r²SCAN predicts that the B-doped Σ9 (221)[1-10] symmetric tilt grain boundary in fcc Cu (interstitial impurity, 5.21 impurity atoms per nm²) has a shortest B–Cu interatomic distance of 2.08 Å, a shortest B-B contact of 2.53 Å, a net atomic charge of the B solute from Bader analysis of -0.29 e and a GB expansion along the plane normal, referenced to the clean GB of 0.24 Å.